Simulation summary

Task: estimate the LDA+SOC result for Co3 Ni1 in Pm$\bar{3}$m.
Answer: DOS near E$_F$ (about ±0.2 eV) 1.136 states/eV per atom, max. atomic spin moment m$_s$ 1.577 μ_B and largest magnitude of the atomic orbital moment μ$_L$ 0.069 μ_B

Q: What does HISS give for a (11$\bar{2}$0) slab of Au1 Ba1 Mg2 in R3m (4.8 Å thick layer)?
A: The DOS near E$_F$ (about ±0.2 eV) is 0.555 states/eV per atom.

Q: What does HSE06 give for the (001) surface of YCoAl2 in Cmcm (3.5 Å film) (remark: doubtful)?
A: The DOS near E$_F$ (about ±0.2 eV) is 0.556 states/eV per atom.

Q: What does r²SCAN+SOC give for Zr2AuGe2 in P4/mbm?
A: The DOS near E$_F$ (about ±0.2 eV) is 0.363 states/eV per atom.

Task: estimate the r²SCAN+rVV10 result for the (001) surface of Y5NiSe4 in I4/m (11.4 Å film) (remark: doubtful: the average over energy may be far from the value at the Fermi level itself, and can even change the other way).
Answer: DOS near E$_F$ (about ±0.2 eV) 0.692 states/eV per atom

Task: estimate the PBEsol result for the (100) surface of V8Ir in I4/mmm (8.9 Å film).
Answer: DOS near E$_F$ (about ±0.2 eV) 1.250 states/eV per atom

Task: estimate the optPBE-vdW result for a (101) slab of Co4 Mn1 in I4/m (8.7 Å thick layer).
Answer: DOS near E$_F$ (about ±0.2 eV) 1.375 states/eV per atom, spin polarisation in the vicinity of the Fermi level -43.44 % and max. atomic spin moment m$_s$ 3.163 μ_B

Q: What does PBEsol give for a (100) slab of Ni8 V1 in I4/mmm (11.1 Å thick layer)?
A: The DOS near E$_F$ (about ±0.2 eV) is 1.399 states/eV per atom, the spin polarisation in the vicinity of the Fermi level is -50.17 % and the max. atomic spin moment m$_s$ is 0.620 μ_B.